## tetragonal Cs3O4F [I4/mmm], at 2 GPa
GGA-PBEsol results
atomic volume: 22 Å^3/atom

## rhombohedral BaCaBiBr [R-3m], -1.5% uniaxial strain along [1-100]
PET-OMAD-S (machine-learned potential) results
atomic volume: 38 Å^3/atom

## cubic V3Pd [Pm-3m]
GGA-PBEsol results
density of states within about 0.2 eV of the Fermi energy: 1.610 states/eV per atom
average vF: 2.760 10⁵ m/s

## orthorhombic FeCo4Pt6Zn [Pmm2]
vdW-DF2 results
remark: doubtful: it includes the strain energy of another functional's geometry
heat of formation: 0.0 eV/atom

## monoclinic FeIr4 [C2/m], -1% biaxial strain in the (001) plane
r²SCAN results
density of states within about 0.4 eV of the Fermi energy: 0.744 states/eV per atom
max. atomic spin moment ms: 3.047 μ_B

## tetragonal Li2MnSiSe4 [I-42m]
AK13 results
electron effective mass m*: 1.33 m_e

## hexagonal TiCuAu [P6/mmm]
PET-OMAD-S (machine-learned potential) results
heat of formation: -0.2 eV/atom

## orthorhombic AgRu2Al3In [Amm2], +3.6% biaxial strain in the (001) plane
r²SCAN results
d_max from Ag to its first coordination shell: 3.394 Å
lattice strain perpendicular to the (001) planes: -3.512 %